Computed values

| formula | functional | remark | result |
|---|---|---|---|
| lone C atom on free-standing graphene with a 90°-rotated C-C bond (Stone-Wales defect) | RPBE-D3(0) on r2SCAN+rVV10 geometries | barely checked against measurements; bonds of the sheet break open; new bonds form within the sheet | change in adsorption energy from the pristine sheet to the deepest site, negative if more strongly bound -4.71 eV |
| one Na atom on a free-standing 1H-TaS2 monolayer with a top-bottom S vacancy pair at the closest possible separation | RPBE on rev-vdW-DF2 geometries | the same calculation in r2SCAN+rVV10 missed its lab check | lowest-energy-site energy with respect to an adatom on the pristine monolayer 0.28 eV |
| Ta adatom on a free-standing 1T-SnS2 monolayer with a nearest-neighbour S divacancy across the layer, one vacancy in the top and one in the bottom face | RPBE on r2SCAN+rVV10 geometries | the same calculation in r2SCAN+rVV10 missed its lab check | relative energy of the pass-through transition state (zero: adatom on pristine sheet) 0.29 eV |
| single Sb atom on suspended single-layer 1T-ZrS2 with one V_S in the top face | r2SCAN+rVV10 | this method missed its lab check; may not be converged | relative energy of the pass-through transition state (zero: adatom on pristine sheet) 1.47 eV |